Calculated properties

alpha-lithium aluminum oxide [R-3m], neutral Al vacancy, periodic cell with 28 atoms | DFT (PBEsol) | net spin moment of the cell 3 μB | largest spin moment on one atom 0.335 μB
In4ScAlN6 [Cm] | DFT (PBE) | mean distance from Al to its 4 nearest neighbours 1.960 Å | mean distance from Sc to its 4 nearest neighbours 2.101 Å
AuPt7 [Fm-3m], neutral Pt vacancy (next to 12 Pt), periodic cell with 32 atoms | DFT (PBEsol) | density of states within about 0.4 eV of the Fermi level 1.244 states/eV per atom
Hf5C2N3 [C2/m], W substitutional on Hf (site 3 of 3), with 20% tungsten | DFT (PBE) | density of states within about 0.4 eV of the Fermi level 0.275 states/eV per atom